[PBEsol] orthorhombic ZrSnTe₄ in Imma, orthorhombic, neutral vacant Sn site, 24-atom cell: density of electronic states g(E) within roughly 0.4 eV on either side of the Fermi level = 0.591 states/eV per atom
[r²SCAN] Ru3Ni in P-6m2, (11-20) surface, 6.7 Å film: WF = 4.5 eV